First-principles data

| Crystal | Symmetry | observed | Functional | Remark | Formation enthalpy [eV/atom] |
|---|---|---|---|---|---|
| rock-salt LaTe | Fm-3m | formation enthalpy -279.2 kJ/mol (298 K, Knudsen effusion mass spectrometry) | DFT-PBEsol | - | -1.60 |
| Al8C4S3O | R3m | - | DFT-r2SCAN | doubtful: it includes the strain energy of another functional's geometry | -0.79 |
| ordered Zr₀.₅Ti₀.₅Se₂ | P2/m | - | PBE+D2 | doubtful: it includes the strain energy of another functional's geometry | -1.19 |
| alpha-LiAlO₂ | - | LiAlO2 (phase not stated): formation enthalpy -1190 kJ/mol, or -3.083 eV/atom (298 K) | DFT-PBEsol | - | -2.80 |